{"formula": "cubic AuCuSn", "sg": "F4̄3m", "xc": "mBEEF", "average DOS within approximately ±0.4 eV of the Fermi level [states/eV per atom]": 0.341}
{"formula": "orthorhombic MnNi₅Pt₂", "sg": "Pmmm", "xc": "r2SCAN", "average DOS within approximately ±0.4 eV of the Fermi level [states/eV per atom]": 0.885, "spin polarisation in the vicinity of the Fermi level [%]": -59.99, "largest local spin magnetic moment μ_spin [μB]": 3.848}
{"formula": "tetragonal InNb₃", "sg": "P4/mmm", "case": "neutral Nb antisite on the In site (Nb_In), 32-atom cell", "xc": "SOGGA", "average DOS within approximately ±0.4 eV of the Fermi level [states/eV per atom]": 0.757}
{"formula": "cubic Ga₇Ni₃", "sg": "Im3̄m", "xc": "HSE06", "average DOS within approximately ±0.4 eV of the Fermi level [states/eV per atom]": 0.191}
{"formula": "rhombohedral Ba₆Ga₅O", "sg": "R3̄c", "case": "neutral missing Ba atom (v_Ba), 24-atom cell", "xc": "HSE06", "remark": "doubtful: the average over energy may be far from the value at the Fermi level itself, and can even change the other way", "average DOS within approximately ±0.4 eV of the Fermi level [states/eV per atom]": 0.372}
{"formula": "ZrS", "sg": "P4/nmm", "case": "Sc substituting for Zr, 1 in 16", "xc": "r²SCAN+SOC", "average DOS within approximately ±0.4 eV of the Fermi level [states/eV per atom]": 0.567}
{"formula": "Y3Si2", "sg": "P4/mbm", "case": "La substituting for Y (4-fold site), 1 in 18", "xc": "PBEsol", "average DOS within approximately ±0.4 eV of the Fermi level [states/eV per atom]": 0.862}
{"formula": "tetragonal Ni₉SbSi₂", "sg": "P4/mmm", "case": "neutral Sb antisite on the Si site (Sb_Si), 48-atom cell", "xc": "HSE06", "remark": "doubtful: the average over energy may be far from the value at the Fermi level itself, and can even change the other way", "average DOS within approximately ±0.4 eV of the Fermi level [states/eV per atom]": 0.323}
{"formula": "La2Rh3Ge", "sg": "R-3m", "xc": "N12", "average DOS within approximately ±0.4 eV of the Fermi level [states/eV per atom]": 0.547}
{"formula": "δ′-niobium(III) nitride", "sg": "P6₃/mmc", "case": "Nb-site Cd (Cd_Nb), 1 in 18", "xc": "rev-vdW-DF2", "average DOS within approximately ±0.4 eV of the Fermi level [states/eV per atom]": 0.280}
{"formula": "tetragonal As₂CuU", "sg": "P4/nmm", "case": "Cu-site Li (Li_Cu), 1 in 8", "xc": "r2SCAN", "average DOS within approximately ±0.4 eV of the Fermi level [states/eV per atom]": 0.688, "spin polarisation in the vicinity of the Fermi level [%]": 75.72, "net spin magnetisation per cell [μB]": 19.33, "largest local spin magnetic moment μ_spin [μB]": 2.335}
{"formula": "orthorhombic Al₄CuNi₂Pt", "sg": "Pmmm", "xc": "GAM", "average DOS within approximately ±0.4 eV of the Fermi level [states/eV per atom]": 0.335}
{"formula": "rhombohedral Bi₃La₈SeTe₄", "sg": "R3̄m", "xc": "PBEsol", "average DOS within approximately ±0.4 eV of the Fermi level [states/eV per atom]": 0.554}
{"formula": "2H-tantalum disulphide", "case": "Ta-site Hf (Hf_Ta), 12.5% Hf", "xc": "r²SCAN+rVV10", "remark": "doubtful: the cells may differ in a second way, such as a distortion that only some of them made, so their differences needn't come from the stated change", "average DOS within approximately ±0.4 eV of the Fermi level [states/eV per atom]": 0.515}
{"formula": "tetragonal AgLaMgY", "sg": "P4mm", "case": "Mg-site Pb (Pb_Mg), 1 in 8", "xc": "r2SCAN", "average DOS within approximately ±0.4 eV of the Fermi level [states/eV per atom]": 0.937}
{"formula": "ruthenium monosulfide", "case": "neutral missing Ru atom (v_Ru) in a sheet, 36-atom cell", "xc": "r2SCAN", "average DOS within approximately ±0.4 eV of the Fermi level [states/eV per atom]": 0.310}
{"formula": "trigonal tantalum disilicide", "sg": "P3₂12", "case": "Ta-site Mn (Mn_Ta), 1 in 9", "xc": "r²SCAN+rVV10", "average DOS within approximately ±0.4 eV of the Fermi level [states/eV per atom]": 0.286}
{"formula": "tetragonal Ge₂RhSiSr", "sg": "I4mm", "case": "neutral missing Ge atom (v_Ge), 25-atom cell", "xc": "HSE06", "average DOS within approximately ±0.4 eV of the Fermi level [states/eV per atom]": 0.348}
{"formula": "monoclinic Al₉Co₂Y₃", "sg": "C2/m", "case": "neutral Al antisite on the Y site (Al_Y) (12-fold site), 28-atom cell", "xc": "LDA", "average DOS within approximately ±0.4 eV of the Fermi level [states/eV per atom]": 0.437}
{"formula": "tetragonal Ge₃MnRu₄", "sg": "I4/mmm", "xc": "r2SCAN", "average DOS within approximately ±0.4 eV of the Fermi level [states/eV per atom]": 0.438, "largest local spin magnetic moment μ_spin [μB]": 3.482}
{"formula": "Cd2SnGeAs4", "sg": "I-42m", "case": "neutral Cu interstitial, 32-atom cell", "xc": "SCAN+rVV10", "average DOS within approximately ±0.4 eV of the Fermi level [states/eV per atom]": 0.136}
{"formula": "V4C2Si", "sg": "Cmcm", "case": "neutral V vacancy (3-fold site), 42-atom cell", "xc": "r2SCAN", "average DOS within approximately ±0.4 eV of the Fermi level [states/eV per atom]": 0.554}
{"formula": "monoclinic ordered MoReS₂.₅Te₁.₅", "sg": "Pm", "case": "S-site As (As_S) (site 4 of 5), 1 in 10", "xc": "HSE12s", "average DOS within approximately ±0.4 eV of the Fermi level [states/eV per atom]": 0.306}
{"formula": "tetragonal Al₂Ti", "sg": "I4₁/amd", "xc": "HISS", "average DOS within approximately ±0.4 eV of the Fermi level [states/eV per atom]": 0.309}